Calculated properties

| compound | space group | case | theory | remark | result |
|---|---|---|---|---|---|
| Ti(CH3)Cl adsorbed on Si-terminated TiSi2(111) (Strukturbericht C54) | - | - | optB88-vdW//rev-vdW-DF2 | the same calculation in rev-vdW-DF2 missed its lab check | formation energy relative to Ti(s), CH4(g), HCl(g) and H2(g) -1.81 eV |
| CH2OH* dissociation into CH2* and OH* on Rh(111) | - | - | rev-vdW-DF2 | - | C–O distance in the transition state, breaking bond 2.08 Å; magnitude of the imaginary vibrational wavenumber at the saddle point, slab kept rigid 290 cm⁻¹; net Bader charge of the adsorbate at the transition state -0.34 e; ΔE_ZPE‡ for the forward reaction -0.11 eV |
| w-ZnO:Be with Be at 4.17% of cation sites | - | stress-free, one quasi-random Zn46Be2O48 cell, uniform polarization reversal through the layered hexagonal structure | GGA-PBEsol | the same calculation in r2SCAN+rVV10 missed its lab check; real films switch at far lower fields | E_c,int from the path's maximum slope, forward direction 21.3 MV/cm; intrinsic coercive field from the maximum slope of the switching path, backward 21.3 MV/cm |
| 4H-SiC (space group P6₃mc) in which P replaces 6.25% of the C atoms (3.0×10²¹ cm⁻³) | - | periodic array of neutral dopants, site beside 4 Si (hexagonal), at the undoped r2SCAN lattice, site symmetry 3m, no spin-orbit coupling | LAK on r2SCAN geometries | not checked against measurements; another form is close in energy, and other methods may prefer it; its carriers are neither clearly free nor bound; the conduction band edge is ill-defined | dopant-induced shift of the lowest CBM sublevel -1.564 eV; unfolding weight of the lowest-energy CBM sublevel 16 %; ΔE of the second-lowest split CBM level (doped minus undoped) -0.184 eV; unfolded spectral weight of the second-lowest component of the split conduction band minimum 14 %; change in energy on doping of the third-lowest component of the split conduction band edge -0.066 eV; spectral weight of the third-lowest level into which the conduction band edge splits 47 % |
| CuAl2 | I4/mcm, No. 140 | free-standing 0.75 nm thick (101) film, 12 atomic layers, both faces Al-terminated and cut 0.34 Å above the next Cu layer, with 4.3 H atoms/nm² adsorbed in an ordered layer on the top face | PBEsol on rescaled r2SCAN geometries | not checked against measurements | energy of adsorption per hydrogen atom from 1/2 H2, negative when bound, neglecting zero-point vibrations -0.40 eV |
| amorphous Si3N4 with 4.3 NH2 and 4.3 NH per nm² | - | MoO2Cl2 adsorbed on a full inhibitor layer of benzenethiol (bound by PhSH + NH2* → C6H5S* + NH3; 3.4 per nm²), less one molecule per cell,, 1.16 nm² cell | transition-state theory on optB88-vdW//r2SCAN+rVV10 | not checked against measurements; one patch of a glass that a learned potential made; the slab has a lower form; with estimated vibrations | Arrhenius activation energy of molecular desorption at 400 °C 1.11 eV; log10 of the rate constant for non-dissociative desorption in s⁻¹ at 250 °C 6.6; log10 of the rate constant for non-dissociative desorption in s⁻¹ at 400 °C 9.0; log10 of the rate constant for non-dissociative desorption in s⁻¹ at 550 °C 10.5 |
| GaAs | F-43m, No. 216 | in shear on (110) along [1-10], other stresses relaxed | r²SCAN | - | ε_⊥ (normal to the slip plane) at shear strain γ = 42% -9.0 %; ε_⊥ (normal to the slip plane) at shear strain γ = 45.5% -10.5 %; ε_⊥ (normal to the slip plane) at shear strain γ = 49% -12.0 %; ε_⊥ (normal to the slip plane) at shear strain γ = 52.5% -13.9 % |
| amorphous SiO2 with 4.1 OH per nm² | - | H2O adsorbed on a full inhibitor layer of methanesulfonic acid (bound by MeSO3H + OH* → CH3SO3* + H2O; 3.4 per nm²), 1.45 nm² cell | r2SCAN+rVV10 | one patch of a glass that a learned potential made; the slab has a lower form | supercell dipole moment change due to adsorption, positive when the positive end points to the vacuum -0.04 e Å; zero-point energy correction to the adsorption energy 0.09 eV; harmonic adsorption entropy at 250 °C and 1 bar -130 J/(mol K) |